Calculated properties

## Au₄Fe (I4/mmm)
PBEsol results
formation energy per atom: 0.06 eV per atom

## Ga₅Ir₆Hf (Immm), neutral interstitial H, 24-atom supercell
HISS results
density of states within about 0.4 eV of the Fermi energy: 0.185 states/eV per atom

## GaPt₂Mg (P6₃/mmc), neutral interstitial C, 32-atom simulation cell, with respect to the elemental phases
r2SCAN+SOC results
remark: doubtful: it includes the strain energy of another functional's geometry
energy of formation: 2.67 eV

## ZrSnSe4 (I-4), I substituting for Se, 1 in 20
r²SCAN results
lattice parameter a: 6.052 Å
lattice parameter c: 11.10 Å
doped-site bond distance d_avg, averaged over the 2 nearest neighbours: 2.901 Å
change in cell volume per atom: 2.679 %

## ordered Mg₀.₇₅Zn₀.₂₅O (100) (Imm2), 7.0 Å thick film
mBEEF results
VBM depth below vacuum: 5.47 eV

## Ba2SrMgO (P4/mmm), K substituting for Ba, 1 in 12
r²SCAN results
density of states within about 0.4 eV of the Fermi energy: 0.721 states/eV per atom

## SnGe₈Si₃ (P3m1), P atom occupying a Ge lattice site (site 1 of 8), 1-in-32 replacement
WC results
remark: doubtful: it includes the strain energy of another functional's geometry
ΔE_sub: 0.29 eV

## ordered Hf₂Se₀.₅S₀.₅ (P-6m2), Cl atom occupying a S lattice site, 1-in-4 replacement
PBEsol results
density of states within about 0.4 eV of the Fermi energy: 0.534 states/eV per atom

## RuW₃Ta₄ (Pmmm), neutral vacancy on the Ta sublattice (next to 8 W), 32-atom simulation cell, with respect to the elemental phases
SevenNet-l3i5 (machine-learned potential) results
energy of formation: 3.38 eV

## BiInO₄ (P2/c), Zn atom occupying an In lattice site, 1-in-4 replacement
PBEsol results
total magnetization of the cell: 1.074 Bohr magnetons
max. atomic spin moment ms: 0.219 Bohr magnetons

## ScYO₃ (Pnma), Hf atom occupying a Sc lattice site, 1-in-8 replacement
r²SCAN results
lattice parameter a: 5.736 Å
lattice parameter b: 7.898 Å
lattice parameter c: 5.443 Å
doped-site bond distance d_avg, averaged over the 6 nearest neighbours: 2.086 Å
change in cell volume per atom: 0.669 %

## Ga₂Ir₄ScMg (P4/mmm), neutral antisite Ga on the Mg sublattice, 32-atom simulation cell, with respect to the elemental phases
SevenNet-l3i5 (machine-learned potential) results
energy of formation: -0.17 eV

## Ti4Co (I4/m), (100) surface, 3.5 Å film
BLYP results
density of states within about 0.2 eV of the Fermi energy: 1.316 states/eV per atom

## orthorhombic PdSi, Co atom occupying a Pd lattice site, 1-in-16 replacement
r²SCAN results
ΔE_sub: 0.30 eV

## Hf2MoPtSi2 (Pmc21)
r2SCAN+SOC results
calculated band gap: 0.00 eV

## Al₃In₂P₄Sb (11-20) (R3m), 8.2 Å thick film
HSE06 results
VBM depth below vacuum: 5.53 eV

## AgLuTe₂ (100) (P-42₁m), 10.3 Å thick film
HISS results
calculated band gap: 1.65 eV

## Al₂In₅As₇ (I-4m2), neutral antisite In on the Al sublattice, 28-atom simulation cell, with respect to the elemental phases
optB86b-vdW results
remark: doubtful: it includes the strain energy of another functional's geometry
energy of formation: 0.63 eV

## Ag2HgGeS4 (I-4)
PBEsol+D3(BJ) results
remark: doubtful
directionally averaged hole effective mass (harmonic mean): 0.962 m_0

## Zn₂BaSb₂ (100) (P4/nmm), 5.0 Å thick film
BEEF-vdW results
remark: doubtful
density of states within about 0.2 eV of the Fermi energy: 0.389 states/eV per atom

## Ga₂CoZr₆ (P-62m), Ta atom occupying a Zr lattice site (14-fold site), 16.7% Ta-doped
MS-B86bl results
density of states within about 0.4 eV of the Fermi energy: 1.010 states/eV per atom

## Ca2MnBr6 (C2/m), sheet, 1 layer
optPBE-vdW results
VBM depth below vacuum: 6.45 eV

## AlGa₂Ni₃ (P-3m1), Si atom occupying a Ga lattice site, 1-in-12 replacement
AM05 results
density of states within about 0.4 eV of the Fermi energy: 0.420 states/eV per atom

## MgCa₂Ba (P4/mmm)
PBEsol results
formation energy per atom: -0.01 eV per atom

## TiB (Pnma), F atom occupying a B lattice site, 1-in-16 replacement
r²SCAN results
lattice parameter a: 6.069 Å
lattice parameter b: 3.063 Å
lattice parameter c: 4.604 Å
doped-site bond distance d_avg, averaged over the 2 nearest neighbours: 2.065 Å
change in cell volume per atom: 1.003 %

## Sn₂PdLa (100) (Cmcm), 11.2 Å thick film
MACE-MPA-0 (machine-learned potential) results
γ_surf: 0.85 J/m2

## NbAu (Cmme), W substituting for Nb, 1 in 16
r2SCAN+SOC results
density of states within about 0.4 eV of the Fermi energy: 0.603 states/eV per atom

## SmPtSi (I41md), (100) surface, 4.2 Å film
PBEsol results
calculated band gap: 0.00 eV

## GaAu₄La₂Si₃ (C222)
r2SCAN+SOC results
density of states within about 0.4 eV of the Fermi energy: 0.341 states/eV per atom

## AgW₇ (010) (Cmmm), 11.1 Å thick film
LDA results
remark: doubtful: it includes the strain energy of another functional's geometry
γ_surf: 3.33 J/m2

## Ga₂Cs₂As₂O (C2/m)
HSE06 results
shortest interatomic distance d_min: 1.872 Å

## TiNi₆SiGe₃ (P-6m2)
HSEsol results
density of states within about 0.4 eV of the Fermi energy: 0.374 states/eV per atom
ΔH_mix relative to Ni₆TiGe₄ (P-6m2) and Ni₆TiSi₄ (P-6m2): -14.34 meV atom⁻¹